DFT results

According to DSH, tetragonal SbH4Br (space group No. 129) has a calculated E_g of 5.3 eV.
Measurements on bulk AlTi3 (P63/mmc) find a band gap of 0 eV (metallic, no gap). At the HSE12s level, tetragonal AlTi3 (100) (space group No. 139) (film thickness 5.9 Å) shows a calculated E_g of 0.0 eV.